DFT results

HSE06+D3(BJ) run on monoclinic Ga2Te2S3 (No. 12) (remark: doubtful: the cell and its end members may not have kept one structure) finished: ΔH_mix relative to Ga2Te5 (C2/m) and Ga2S5 (C2/m) = -5.596 meV/atom